| Compound | Case | Functional | H-S bond distance at the defect site [angstrom] |
|---|---|---|---|
| 2H-tungsten(IV) sulfide | molybdenum replacing tungsten adjacent to the hydrogen interstitial, 2H phase, experimental lattice parameters, -1 charge state, Cs symmetry | RPBE | 1.476 |